Crystal & Symmetry & Case & Functional & Remark & N(E) within ~0.2 eV of E$_{F}$ [states/eV per atom] \\
\hline
Y$_{3}$AuZn$_{2}$ & P4/mmm & - & DFT-r2SCAN & - & 0.680 \\
HfPt$_{2}$Au (110) & P4/mmm & 4.9 Å film & r²SCAN+SOC & doubtful & 0.376 \\